low-density a-InGaZnO4 model with ρ = 5.53 g·cm⁻³, O atom (bonded to 1 In and 2 Ga; 3.45 Å from the defect) at an O vacancy holding one H (charge +1; as H on metal; the missing O was bonded to 2 In, 1 Ga and 1 Zn; nearest metals Ga at 1.8 Å, In at 2.2 Å, In at 2.6 Å, Zn at 3.6 Å and Zn at 3.7 Å) | LAK on r2SCAN geometries (remark: such values missed their lab check; a learned potential made the glass; includes a lasting rearrangement of the glass) | nuclear quadrupole coupling constant C_Q of ¹⁷O: 4.15 MHz